formula  functional  remark  result
cyclo[CH₂CH₂CH₂CHCH]* → cyclo[CH₂CH₂CHCHCH]* + H* on Co/Si-terminated CoSi₂(110)  optB88-vdW//rev-vdW-DF2  the same calculation in rev-vdW-DF2 missed its lab check  activation barrier from the adsorbed reactant 1.01 eV; energy of the transition state relative to the gas-phase reactant -0.48 eV
splitting of adsorbed MoOBr₄ into adsorbed MoBr₄ and one oxygen adatom on the silicon-terminated (101̄1) plane of hexagonal MoSi₂  harmonic transition-state theory on RPBE//rev-vdW-DF2  the surface itself rearranges; only an estimate, as no saddle converged; further bonds break past the saddle  log10 of the forward rate constant in s⁻¹ (200 °C) 9.1; log10 of the forward rate constant in s⁻¹ (300 °C) 9.8; log10 of the forward rate constant in s⁻¹ (400 °C) 10.3; log10 of the backward rate constant in s⁻¹ (300 °C, per site at unit coverages) 4.3